* Sr5SeS4 [C2/m]: r²SCAN+rVV10 energy of formation -2.46 eV per atom
* LiSmCu2P2 [No. 164]: r²SCAN energy of formation -0.91 eV per atom
* K3InP2 [No. 72]: r²SCAN+rVV10 energy of formation -0.53 eV per atom
* ZnBeSe2 [No. 122]: r²SCAN energy of formation -0.88 eV per atom
* TlScMo2O8 [No. 164]: r²SCAN energy of formation -2.39 eV per atom
* BaIBr [No. 62]: r²SCAN+rVV10 energy of formation -2.37 eV per atom
* Ba2Cd(BO3)2 [No. 12]: r²SCAN energy of formation -2.69 eV per atom
* K4UO2(PO4)2 [P42/nmc]: r²SCAN energy of formation -2.70 eV per atom
* Gd2CCl [R-3m]: r²SCAN energy of formation -1.28 eV per atom
* spinel CuZr2S4: r²SCAN energy of formation -1.55 eV per atom
* Sc2ZrN3 [Immm]: r²SCAN energy of formation -2.15 eV per atom
* MnGe(BO3)2 [No. 148]: r²SCAN+U energy of formation -2.35 eV per atom
* AlMoO(PO4)2 [P4/ncc]: r²SCAN+U energy of formation -2.59 eV per atom
* K2PtI4Cl2 [No. 12]: r²SCAN+rVV10 energy of formation -1.07 eV per atom
* Ba(PF6)2 [P-4m2]: r²SCAN+rVV10 energy of formation -3.16 eV per atom
* Rb3Mn2Cl7 [I4/mmm]: r²SCAN+U+rVV10 energy of formation -1.99 eV per atom
* SrCaFe2As2F2 [No. 99]: r²SCAN energy of formation -2.02 eV per atom
* alpha-Hg3S2Cl2 [I213]: r²SCAN+rVV10 energy of formation -0.56 eV per atom
* Li6VCl8 [Fm-3m]: r²SCAN+U energy of formation -1.97 eV per atom
* Pb2Bi2Te5 [No. 164]: r²SCAN+rVV10 energy of formation -0.30 eV per atom [experiment: formation enthalpy -225 kJ/mol]
* AgInTeS [No. 9]: r²SCAN+rVV10 energy of formation -0.42 eV per atom
* Ca6PdO8 [No. 225]: r²SCAN energy of formation -2.72 eV per atom
* (H3O)2ZrF6 [No. 15]: r²SCAN+rVV10 energy of formation -2.29 eV per atom
* GeAs2Se4 [No. 166]: r²SCAN+rVV10 energy of formation -0.12 eV per atom
* Ca3P2 [No. 12]: r²SCAN+rVV10 energy of formation -1.33 eV per atom [experiment: Ca3P2 (phase not stated): formation enthalpy -506.5 kJ/mol (298 K, relative to white phosphorus)]
* CuHg2BSe4 [No. 82]: r²SCAN energy of formation -0.21 eV per atom
* CaCoN3 [No. 12]: r²SCAN energy of formation -0.40 eV per atom
* beta-BaZrF6: r²SCAN energy of formation -4.16 eV per atom
* Sr2MnSbO6 [No. 87]: r²SCAN+U energy of formation -2.53 eV per atom
* chalcopyrite BeSiP2: r²SCAN energy of formation -0.45 eV per atom
* PtGeTe [No. 198]: r²SCAN energy of formation -0.48 eV per atom
* K3CuS2 [No. 167]: r²SCAN+rVV10 energy of formation -1.08 eV per atom